Simulation summary

Ba3ZnON2 (space group #123); r2SCAN meta-GGA; D_calc: 5.60 g/cm3; energy relative to competing phases: 9 meV/atom; cohesive energy of the solid: 4.07 eV per atom
orthorhombic copper cadmium germanium sulfide; r²SCAN+rVV10; D_calc: 4.68 g/cm3; energy relative to competing phases: -4 meV/atom; cohesive energy of the solid: 3.75 eV per atom [experiment: density = 4.6 g/cm³ (orthorhombic, calculated from X-ray cell)]
Ni2Cu3Ga8 (space group #166); r2SCAN meta-GGA; D_calc: 7.61 g/cm3; energy relative to competing phases: 8 meV/atom; cohesive energy of the solid: 3.58 eV per atom; density of states at the Fermi energy: 0.22 per eV per atom
Nd6Ge3S14 (space group #143); r²SCAN+rVV10; D_calc: 4.88 g/cm3; energy relative to competing phases: -2 meV/atom [experiment: Nd6Ge3S14 (hexagonal, Dy6Ge2.5S14 type, P63): density = 4.91 g/cm³ (X-ray density)]
Sm3BiO6 (space group R-3); r²SCAN+rVV10; D_calc: 7.61 g/cm3; energy relative to competing phases: 54 meV/atom
LiPd6Zn2 (space group #136); r2SCAN meta-GGA; D_calc: 10.23 g/cm3; energy relative to competing phases: 3 meV/atom; cohesive energy of the solid: 3.67 eV per atom; density of states at the Fermi energy: 0.28 per eV per atom
SnSb4Se4 (space group #164); optB88-vdW; D_calc: 5.88 g/cm3; energy relative to competing phases: 5 meV/atom; density of states at the Fermi energy: 0.03 per eV per atom
ZrTi5C3 (space group #12); DFT (PBEsol); D_calc: 5.00 g/cm3; energy relative to competing phases: 68 meV/atom; density of states at the Fermi energy: 0.67 per eV per atom